optB88-vdW predicts that Br substituting for Se (site 1 of 2) in YCu2BiO2Se2 (space group P4mm) (1 in 8) (remark: doubtful: it includes the strain energy of another functional's geometry) has a substitution energy of 0.37 eV.
r²SCAN gives Cu substituting for Au (CuAu) in NiAs-type AuSn (site fraction 1/16) a substitution energy of 0.29 eV.
PBEsol predicts that Ta substituting for Nb (TaNb) in NbRu$_2$Ti (space group P4/mmm) (site fraction 1/8) has a substitution energy of -0.25 eV.
MACE-MPA-0 (machine-learned potential) predicts that Sb substituting for Zn (SbZn) (4-fold site) in HfO$_4$Zn$_2$ (space group Imma) (site fraction 1/8) has a substitution energy of 2.63 eV.